DFT results

formula, case, functional, remark, shortest bond length Ti-Si [Å], longest bond length Ti-Si [Å], bond length Ti-N (to the adsorbate) [Å]
bare C54-TiSi2(001), "surface Ti atom (bonded to 7 Si, and to N of the adsorbate; 0.2 Å above the adsorbate-free surface's top heavy atom; one of 2 alike) beside intact adsorbed Ta(NtBu)(NEt2)3, coverage 0.64 per nm²", r2SCAN+rVV10, "the thin slab distorts; the surface is metastable, as it has a lower form; partly dissociated, with a bond stretched by over 18%; at best metastable, as a reacted form is lower; a bond of the surface opens", 2.56, 2.80, 2.09